Compound, Case, Theory, Remark, Result
ferroelectric Pca2_1 Hf0.5Zr0.5O2(001) film sandwiched between Mo(110) electrodes under short-circuit conditions, "8 cation planes, ordered alloy, bcc Mo strained to fit the film, single-domain abrupt model, P vs cubic fluorite, P↑ (bottom to top), one added O atom between cation planes 5 and 6 from the bottom, one per 79 Å², zero net charge, planes counted from the interface that P points away from", r²SCAN+rVV10, not checked against measurements; the added atom left the layer that it was put in; the defect may be spread over several sites, mean cation Bader charge in cation plane 1 2.47 e; mean cation Bader charge in cation plane 2 2.67 e; mean cation Bader charge in cation plane 3 2.67 e; mean cation Bader charge in cation plane 4 2.67 e; mean cation Bader charge in cation plane 5 2.67 e; mean cation Bader charge in cation plane 6 2.67 e
shorted capacitor with O-ended RuO2(100) electrodes on both sides of monoclinic (P21/c) Hf0.5Zr0.5O2 (001), "8 cation planes thick, ordered alloy, clamped to the polar phase's lattice, twofold axis a along the polar phase's long axis, rutile RuO2 strained to fit the film, abrupt single-domain model, planes counted from an interface, mean of both sides", r²SCAN+rVV10, not checked against measurements, mean cation Bader charge in cation plane 1 2.63 e; mean cation Bader charge in cation plane 2 2.66 e; mean cation Bader charge in cation plane 3 2.66 e; mean cation Bader charge in cation plane 4 2.66 e
"capacitor at V = 0 (film: wurtzite Al0.86B0.14N (0001), both electrodes: TaN (111) with N termination)", "8 cation planes, zigzag-chain ordering, coherently strained B1 TaN, single domain, planes numbered from the P-tail interface", r²SCAN+rVV10, not checked against measurements; an electrode reconstructed; an interface reacted, mean cation Bader charge in cation plane 1 2.36 e; mean cation Bader charge in cation plane 2 2.37 e; mean cation Bader charge in cation plane 3 2.36 e; mean cation Bader charge in cation plane 4 2.36 e; mean cation Bader charge in cation plane 5 2.36 e; mean cation Bader charge in cation plane 6 2.36 e
a shorted capacitor of polar (Pca21) ZrO2 (001) between CoAl(110) electrodes, "8 cation planes thick, CsCl-type CoAl strained to fit the film, abrupt single-domain model, polarization counted from cubic fluorite, polarized from bottom to top, with one O moved from the film's outermost layer into the electrode at the bottom interface, one per 80 Å², neutral cell, planes counted from the interface that the polarization points away from", r²SCAN+rVV10, not checked against measurements; the electrode is strained by up to 6.5%, mean cation Bader charge in cation plane 1 2.50 e; mean cation Bader charge in cation plane 2 2.67 e; mean cation Bader charge in cation plane 3 2.68 e; mean cation Bader charge in cation plane 4 2.68 e; mean cation Bader charge in cation plane 5 2.68 e; mean cation Bader charge in cation plane 6 2.68 e
parallel-plate capacitor of wurtzite-type Al0.67Sc0.33N(0001) with both Al(111) plates grounded, "8 cation planes thick, ordered alloy with zigzag chains of the rarer cation, fcc Al strained to fit the film, abrupt single-domain model, polarized from bottom to top, with one N moved from the film's outermost layer into the electrode at the bottom interface, one per 55 Å², neutral cell, planes counted from the interface that the polarization points away from", r²SCAN+rVV10, not checked against measurements; an electrode reconstructed, mean cation Bader charge in cation plane 1 1.99 e; mean cation Bader charge in cation plane 2 2.23 e; mean cation Bader charge in cation plane 3 2.22 e; mean cation Bader charge in cation plane 4 2.23 e; mean cation Bader charge in cation plane 5 2.23 e; mean cation Bader charge in cation plane 6 2.23 e
a shorted capacitor of wurtzite ZnO (0001) between Ti(0001) electrodes, "8 cation planes thick, hcp Ti strained to fit the film, single domain, planes counted from the interface that the polarization points away from", r²SCAN+rVV10, not checked against measurements; an electrode reconstructed; an interface reacted, mean cation Bader charge in cation plane 1 0.22 e; mean cation Bader charge in cation plane 2 1.26 e; mean cation Bader charge in cation plane 3 1.26 e; mean cation Bader charge in cation plane 4 1.26 e; mean cation Bader charge in cation plane 5 1.27 e; mean cation Bader charge in cation plane 6 1.26 e
ferroelectric Pca2_1 Hf0.5Zr0.5O2(001) film sandwiched between W(110) electrodes under short-circuit conditions, "8 cation planes thick, ordered alloy, bcc W strained to fit the film, abrupt single-domain model, polarization counted from cubic fluorite, with Ta in place of the metal of the electrode's first plane at its top interface, polarized toward the top interface, planes counted from the interface that the polarization points away from", r²SCAN+rVV10, not checked against measurements, mean cation Bader charge in cation plane 1 2.44 e; mean cation Bader charge in cation plane 2 2.67 e; mean cation Bader charge in cation plane 3 2.67 e; mean cation Bader charge in cation plane 4 2.67 e; mean cation Bader charge in cation plane 5 2.67 e; mean cation Bader charge in cation plane 6 2.67 e
short-circuited TiN(111)/Hf0.5Zr0.5O2(001)/TiN(111) capacitor with a polar Pca2_1 film and Ti-terminated electrodes, "8 cation planes thick, ordered alloy, rock-salt TiN strained to fit the film, single domain, polarization counted from cubic fluorite, with Si in place of all the outermost cations at its top interface, polarized away from the top interface, planes counted from the interface that the polarization points away from", r²SCAN+rVV10, not checked against measurements; an interface reacted; the film became distorted at an interface, mean cation Bader charge in cation plane 1 2.36 e; mean cation Bader charge in cation plane 2 2.68 e; mean cation Bader charge in cation plane 3 2.67 e; mean cation Bader charge in cation plane 4 2.67 e; mean cation Bader charge in cation plane 5 2.67 e; mean cation Bader charge in cation plane 6 2.64 e